Computed values

AlB3O6 [P-1] by HSE06 → calculated band gap 7.05 eV
hexagonal NaNbS₂ [No. 194] by HSE06+D3 → calculated band gap 1.18 eV